Simulation summary

Q: What does GGA-PBEsol give for Zr3AlC (Pm-3m)?
A: The min. optical phonon freq. at Γ (imag. as negative) is 177.8 1/cm.